Calculations on Au₄N₃Br₂Cl [#5] (under uniaxial strain of +1.5% in the [100] direction) with DFT (r2SCAN) (remark: doubtful) yield an electronic DOS in a window of about ±0.2 eV centered on the Fermi energy of 0.188 states/eV per atom.
Calculations on Ga4Al2PAs5 [Cm] (-1.5% biaxial strain in the (100) plane) with DFT (PBEsol) yield a longest Al–neighbour distance in the first coordination sphere of 2.450 Å and a lattice strain perpendicular to the (100) planes of 0.757 %.
With DFT (PBEsol), we obtain for Hf₂TiN₃ [#12] a cell volume per atom of 10.7 A^3/atom.
With DFT (r2SCAN), we obtain for wurtzite GaSb ((0001) biaxial strain, ε = +0.5%) a lowest zone-centre optic mode frequency (negative when imaginary) of 42.46 cm^-1.
With SevenNet-0 (machine-learned potential), we obtain for Sr2CaZr2O7 [I4mm] a lowest zone-centre optic mode frequency (negative when imaginary) of -131.0 cm^-1.
Calculations on In₆PAs₂Sb₃ [#8] with r2SCAN+rVV10 yield an electronic DOS in a window of about ±0.4 eV centered on the Fermi energy of 0.397 states/eV per atom.
With DFT (PBE), we obtain for VMnN [#109] (under uniaxial strain of +3% in the [100] direction) (remark: doubtful) a cell parameter along the c axis of 7.640 Å, a density of 6.436 g/cm3, a mean distance to the closest neighbouring atom of 1.929 Å, a min. Mn–1NN distance of 1.951 Å, a longest Mn–neighbour distance in the first coordination sphere of 2.050 Å and an average transverse strain of -1.055 %.
Calculations on Pb₉TiO₁₁ [#75] ((001) biaxial strain, ε = -1.5%) with PBE+D3(BJ) yield a calculated min. direct gap of 1.915 eV.